| compound | functional | Ea from the adsorbed reactant [eV] |
|---|---|---|
| the reaction Ti(N(CH3)2)2(NH3)* → Ti(HN(CH3)2)(N(CH3)2)(NH2)* on N/Ti-terminated TiN(100) | RPBE//rev-vdW-DF2 | 0.73 |